When Cu on Zn's site next to Mg on Zn's site in wurtzite ZnO (P63mc) (charge +1, spin 1, about C1 symmetry) is calculated with HSE06, the summed spin population Σρ(Cu) is 1.01 electrons, the summed spin population Σρ(Mg) is 0.00 electrons, the summed spin population Σρ(O) is 0.96 electrons and the summed spin population Σρ(Zn) is 0.04 electrons.